Simulation summary

Calculations on tetragonal SnGeO4 (I-4m2, No. 119) with evGW0@r²SCAN yield a computed band gap of 3.9 eV.